YMgIr [Pnma] / DFT (r2SCAN) / V/N 20.4 Å³/atom